Formula & Space group & System & Functional & Result \\
\hline
Cl1 Mg2 P1(11-20) & P3m1 & 9.9 Å thick layer & DFT (PBE) & average distance from each atom to its closest neighbor 2.491 Å; vertical distance between the film's topmost and bottommost nuclei 8.929 Å; shortest interatomic contact 2.442 Å \\
Cu2 Pt1(010) & P2$_{1}$/m & 4.1 Å thick layer & PET-OMAD-S (machine-learned potential) & surface energy 2.12 J/m^2 \\